DFT results

- CoAuIn3 in P3m1: PET-OMat-S (machine-learned potential) single-crystal elastic constant C44 33.71 GPa, ν (Hill average) 0.338, speed of sound (longitudinal, polycrystalline) 3.539 km s⁻¹, polycrystalline transverse sound velocity 1.753 km s⁻¹, Debye temperature (elastic) 214.9 K
- CsTlSe2 in I4/mcm: LDA single-crystal elastic constant C44 10.94 GPa, highest Γ-point phonon frequency of the simulation cell 197.3 cm^-1, ν (Hill average) 0.281, speed of sound (longitudinal, polycrystalline) 2.530 km s⁻¹, polycrystalline transverse sound velocity 1.396 km s⁻¹, Debye temperature (elastic) 146.4 K
- SrSiV2O8 in P-3: PET-OMAD-S (machine-learned potential) (remark: doubtful: the cell is unstable against strain in DFT) single-crystal elastic constant C44 31.12 GPa, ν (Hill average) 0.302, speed of sound (longitudinal, polycrystalline) 6.145 km s⁻¹, polycrystalline transverse sound velocity 3.275 km s⁻¹, Debye temperature (elastic) 460.3 K
- Sc4PS4 in I4/m: MACE-MPA-0 (machine-learned potential) single-crystal elastic constant C44 41.12 GPa, ν (Hill average) 0.189, speed of sound (longitudinal, polycrystalline) 6.575 km s⁻¹, polycrystalline transverse sound velocity 4.070 km s⁻¹, Debye temperature (elastic) 494.7 K
- Ga2Al2NP3 in R3m: SevenNet-0+D3(BJ) (machine-learned potential) single-crystal elastic constant C44 33.60 GPa, ν (Hill average) 0.342, empirical-model Hv 4.942 GPa, speed of sound (longitudinal, polycrystalline) 6.160 km s⁻¹, polycrystalline transverse sound velocity 3.017 km s⁻¹, Debye temperature (elastic) 389.8 K
- Mg2TeCl2 in C2/m: MACE-MPA-0+D3(BJ) (machine-learned potential) single-crystal elastic constant C44 15.77 GPa, ν (Hill average) 0.223, speed of sound (longitudinal, polycrystalline) 3.765 km s⁻¹, polycrystalline transverse sound velocity 2.249 km s⁻¹, Debye temperature (elastic) 257.6 K
- Ag3Al5 in P4/mmm: PET-OMat-S (machine-learned potential) single-crystal elastic constant C44 26.01 GPa, ν (Hill average) 0.370, speed of sound (longitudinal, polycrystalline) 4.462 km s⁻¹, polycrystalline transverse sound velocity 2.029 km s⁻¹, Debye temperature (elastic) 265.7 K
- Sc2C3N6 in R32: PET-OMAD-S (machine-learned potential) single-crystal elastic constant C44 32.99 GPa, highest Γ-point phonon frequency of the simulation cell 2067 cm^-1, ν (Hill average) 0.334, speed of sound (longitudinal, polycrystalline) 7.652 km s⁻¹, polycrystalline transverse sound velocity 3.819 km s⁻¹, Debye temperature (elastic) 536.2 K